DFT results

Calculations on SSnTe (Pm) (Pm order with 43% unlike pairs) with DFT-HSE06 (remark: doubtful: it includes the strain energy of another functional's geometry) yield an energy relative to the Aem2 order of -37.73 meV/atom.